First-principles data

Calculations on a cubic MgAg (110)/cubic CaO (100) stack, coincidence cell 2 with r2SCAN+rVV10 yield a smallest cross-interface atomic separation of 2.19 angstrom and an interfacial dipole shift of 2.38 eV.

With r2SCAN+rVV10, we obtain for a cubic Ir (111)/cubic CdS (111)A stack a smallest cross-interface atomic separation of 2.24 angstrom and an interfacial dipole shift of -0.0413 eV.

With r2SCAN+rVV10, we obtain for a rhombohedral HgIn (01-12)/zinc-blende AlSb (110) stack a smallest cross-interface atomic separation of 2.75 angstrom and an interfacial dipole shift of -0.529 eV.

With r2SCAN+rVV10, we obtain for a rhombohedral Pt3Te4 (0001)/trigonal MgO2H2 (0001) stack a smallest cross-interface atomic separation of 2.70 angstrom and an interfacial dipole shift of 0.355 eV.

With r2SCAN+rVV10, we obtain for a delafossite PtCoO2 (01-12)/cubic ZnS (110) stack, coincidence cell 3 a smallest cross-interface atomic separation of 2.05 angstrom and an interfacial dipole shift of -0.0427 eV.

With r2SCAN+rVV10, we obtain for a pyrite-type CuS2 (100)/cubic NaCl (100) stack a smallest cross-interface atomic separation of 2.91 angstrom and an interfacial dipole shift of 0.228 eV.

With r2SCAN+rVV10, we obtain for a fcc Al (111)/cubic RbBr (100) stack a smallest cross-interface atomic separation of 3.36 angstrom and an interfacial dipole shift of 0.762 eV.

Calculations on a L21 Co2FeAl (100)/tetragonal SrWO4 (001) stack with r2SCAN+rVV10 yield a smallest cross-interface atomic separation of 2.04 angstrom and an interfacial dipole shift of 0.862 eV.

With r2SCAN+rVV10, we obtain for P63/mmc Ru(0001) on Fm-3m NaCl(100), fit 2 a smallest cross-interface atomic separation of 2.86 angstrom and an interfacial dipole shift of 1.55 eV.

With r2SCAN+rVV10, we obtain for Fm-3m Co2FeAl(100) on Fd-3m C(100) a smallest cross-interface atomic separation of 1.85 angstrom.

With r2SCAN+rVV10, we obtain for a rhombohedral PdCoO2 (01-12)/cubic ZnS (110) stack, coincidence cell 3 a smallest cross-interface atomic separation of 2.01 angstrom and an interfacial dipole shift of -0.0667 eV.

Calculations on a cubic Co2MnSi (111)/rhombohedral CdCl2 (0001) stack with r2SCAN+rVV10 yield a smallest cross-interface atomic separation of 2.49 angstrom and an interfacial dipole shift of 0.0309 eV.

With r2SCAN+rVV10, we obtain for an orthorhombic YGe (001)/trigonal MgCl2 (0001) stack a smallest cross-interface atomic separation of 3.30 angstrom and an interfacial dipole shift of 0.619 eV.

Calculations on a fcc Al (100)/4H SiC (10-10) stack with r2SCAN+rVV10 yield a smallest cross-interface atomic separation of 1.96 angstrom and an interfacial dipole shift of -0.367 eV.

Calculations on a tetragonal TiAlN2 (001) [rock salt (100)]/cubic KMgF3 (100) stack, coincidence cell 2 with r2SCAN+rVV10 yield a smallest cross-interface atomic separation of 2.12 angstrom and an interfacial dipole shift of 1.43 eV.

Calculations on Fm-3m TiN(100) on Fm-3m BaO(100) with r2SCAN+rVV10 yield a smallest cross-interface atomic separation of 1.95 angstrom and an interfacial dipole shift of 1.97 eV.